Task: estimate the optB86b-vdW result for Cu3Zn (P-6m2).
Answer: cell volume per atom 12.2 Å³/atom